Within HSE, an AlAuTi(112̄0) slab [P6̄m2] (thickness t = 4.3 Å) is found to have a WF of 4.6 eV.
a SnCuPdSc(110) slab [F4̄3m] (thickness t = 6.8 Å) was studied in HSEsol, where its WF equals 4.3 eV.
Within HSE, a Co₅Ir₄(110) slab [I4/mmm] (thickness t = 11.0 Å) (remark: doubtful: the run may have ended in a false, metastable or unconverged electronic or spin state) is found to have a WF of 4.4 eV.
Within GGA-PBEsol, a thin film exposing the (110) face of SnZr₈ (roughly 14 Å in thickness, a {100} face of the cubic parent, outermost zirconium substituted with titanium) is found to have a WF of 4.0 eV.
an AlZnLa(010) slab [Pnma] (thickness t = 9.3 Å) was studied in GGA-PBEsol, where its WF equals 3.4 eV.
Within HSE, a WRbCl₆(112̄0) slab [R3̄m] (thickness t = 4.7 Å) is found to have a WF of 5.3 eV.
Within GGA-PBEsol, the (110) surface of OsRuP4 [P2/m] (10.1 Å film) is found to have a WF of 5.0 eV.
an AlHf₄C₂Se(112̄0) slab [P6̄m2] (thickness t = 8.3 Å) was studied in GGA-PBEsol, where its WF equals 3.4 eV.
a GaPt₃Fe(001) slab [C2/c] (thickness t = 8.7 Å) was studied in HISS, where its WF equals 5.1 eV.
The (010) surface of Sr3Mg2Au3Sn [Amm2] (13.5 Å film) was studied in r2SCAN+SOC, where its WF equals 2.8 eV.
an Al₂AgAu₂Mg(101̄0) slab [P3̄m1] (thickness t = 7.8 Å) was studied in BLYP, where its WF equals 4.0 eV.
an Al₂ScSi₂(101̄1) slab [P3̄m1] (thickness t = 9.3 Å) was studied in SCAN+rVV10, where its WF equals 3.7 eV.